| formula | symmetry | functional | electronic density of states near the Fermi level (within about 0.2 eV) [states/eV per atom] |
|---|---|---|---|
| Sc4Pt3In | R-3m | OFR2 | 0.583 |